Simulation summary

At the r²SCAN+rVV10 level, cubic Pr4As3 (praseodymium arsenide) in I-43d, no. 220 shows an ωp of 2.52 eV, an RMS Fermi velocity of 2.58 ×10⁵ m/s and an interconnect figure of merit ρλ of 21.0 ×10⁻¹⁶ Ω m².
At the r²SCAN level, tetragonal Ca3Hg2In intermetallic in P4/mmm, no. 123 shows a Ca 3d PDOS at EF (states/eV/Ca atom) of 0.43, a Hg 5d PDOS at EF (states/eV/Hg atom) of 0.011, an In 5s PDOS at EF (states/eV/In atom) of 0.050 and an In 5p PDOS at EF (states/eV/In atom) of 0.48.
According to r²SCAN shifted to the HSE06 gap, hexagonal AgNd3S7Si in P63, no. 173 (remark: 4f levels left out) has an optical absorption edge at 1 μm⁻¹ (direct transitions only) of 3.10 eV, a theoretical offset of the absorption onset above the band gap of 0.49 eV, an optical absorption edge at 10 μm⁻¹ (direct transitions only) of 3.71 eV, an absorption coefficient at 589 nm from direct transitions of 0.00 per μm and a photovoltaic efficiency limit of a 0.5 μm film from direct optical transitions of 3.8 %.
According to r²SCAN+rVV10, Cs2Ni2PdS4 in Fmmm has an avg. Bader charge (Cs) of 0.80 e, an avg. Bader charge (Ni) of 0.50 e, an avg. Bader charge (Pd) of 0.23 e and an avg. Bader charge (S) of -0.71 e.
According to r²SCAN, BaZn2F6 in C2/m has an elastic modulus c44 of 22.7 GPa, an elastic modulus c55 of 32.0 GPa, an elastic modulus c66 of 11.1 GPa, an elastic modulus c15 of 11.4 GPa, an elastic modulus c25 of 15.2 GPa and an elastic modulus c35 of -9.2 GPa.
According to r²SCAN, monoclinic Pt2GaGe (platinum gallium germanide) in P21/m, no. 11 has an absolute value of the nuclear quadrupole coupling constant of germanium of 35.5 MHz and a highest-frequency Ge NQR line of 5.62 MHz.
According to r²SCAN shifted to the HSE06 gap, triclinic Li3Zr4F19 (lithium zirconium fluoride) in P-1, no. 2 has a long-wavelength index of refraction of 1.49, an optical dielectric constant of 2.23, a n(589 nm) of 1.50, a long-wavelength Δn of 0.024, an optical anisotropy Δn (589 nm) of 0.025 and an Abbe number of 77.
According to r²SCAN+rVV10, monoclinic Br4KNbO in C2, no. 5 has an electron effective mass m* (in-plane) of 1.5 m₀, an electron density-of-states effective mass of 5.5 m₀, an effective density of states for electrons at T = 300 K of 3.3e+20 cm⁻³, an energy separation to the next conduction band of 0.64 eV, a hole effective mass of 2.9 m₀ and an in-plane hole mass of 2.3 m₀.
At the r²SCAN level, tetragonal BIrNY in P4/nmm, no. 129 shows an electron occupation of the 2p subshell per nitrogen atom of 4.1 and an occupied N 2p band centre relative to EF of -4.33 eV.
At the r²SCAN+U shifted to the HSE06 gap level, tetragonal CrFeO6Te in P42nm, no. 102 shows a n⊥c (λ = 589 nm) of 2.18 and a refractive index for 589 nm light polarised parallel to the c-axis of 2.33.
According to r²SCAN, freboldite (CoSe) has a zz component of the Co electric-field-gradient tensor in its principal axis system of 1.09 ×10²¹ V/m², a (Vxx − Vyy)/Vzz at the Co site of 0.00, an absolute value of the nuclear quadrupole coupling constant of cobalt of 11.0 MHz, a highest-frequency Co NQR line of 2.36 MHz, a zz component of the Se electric-field-gradient tensor in its principal axis system of -2.08 ×10²¹ V/m² and a (Vxx − Vyy)/Vzz at the Se site of 0.00.
At the r²SCAN level, cubic SrMn4Sb12 (strontium manganese antimonide) in Im-3, no. 204 shows an electron occupation of the 3d subshell per manganese atom of 5.6, an occupied Mn 3d band centre relative to EF of -3.33 eV, an electron occupation of the 5s subshell per antimony atom of 1.8, an occupied Sb 5s band centre relative to EF of -9.54 eV, an electron occupation of the 5p subshell per antimony atom of 3.5 and an occupied Sb 5p band centre relative to EF of -3.16 eV.